DFT results

According to r²SCAN+rVV10, the band of the Ru-C stretch of CH bonded to two C and Ru (one mode per cell) at the reacting site before the step O-Ru(C5H5)* + H2O → O-Ru(OH)* + CpH (earlier: RuCp2 binds at O-H and loses Cp as CpH) on (101)-oriented alpha-cristobalite SiO2 with 4.9 Q3 Si-OH surface sites per nm² (cell area 1.6 nm²) (remark: not checked against measurements; less sure, as it couples to atoms that were held) has an absolute IR intensity A per cell (E-field perpendicular to the surface) of 0.3 km/mol.
According to LAK on r²SCAN geometries, an In atom (bonded to 5 O; 2.89 Å from the defect) at an O vacancy holding one H (charge +1; as H on metal; the missing O was bonded to 3 In and 1 Zn; nearest metals In at 2.1 Å, In at 2.2 Å, Zn at 2.2 Å, In at 2.4 Å and Ga at 2.9 Å) in In-Ga-Zn oxide (amorphous, 3:1:1 metal atomic ratio) (remark: such values missed their lab check, which had only other elements; a learned potential made the glass) has a ¹¹⁵In C_Q of 190 MHz.
According to r²SCAN+rVV10//rev-vdW-DF2, the formation of CH2CCH* and H* from CH2CHCH* on the Al/Rh-terminated RhAl(110) slab with Al(CH3) preadsorbed at a surface density of 5.9 nm⁻² (surface cell area 1.01 nm²) (remark: the same calculation in rev-vdW-DF2 missed its lab check on clean surfaces' barriers; the barrier may be far too high, as the path may not begin at the reactant's lowest pose; the layer rearranges into a higher form than its reference, and a lower one may exist; only an estimate, as no saddle converged) has a transition-state energy relative to that on the clean surface, both referenced to the gas phase of 2.14 eV.
According to LAK with a full core hole on r²SCAN geometries, an O atom (neighbours Ga at 1.89 Å (which has 4 O), Zn at 1.96 Å (4 O), Zn at 2.08 Å (5 O), Zn at 2.23 Å (4 O)) in amorphous Ga-Zn mixed oxide with a molar Ga-to-Zn ratio of 1:5 (non-defective cell, melt-quench realization 3, spectrum broadened by 1 eV, photon energies calibrated using the experimental ZnO peak) (remark: not checked against measurements; a learned potential made the glass) has a maximum cross-section σ_max of the 1st of 2 O K-edge absorption peaks of 1.29 Mb and a maximum cross-section σ_max of O K-edge absorption peak 2 of 2 of 0.42 Mb.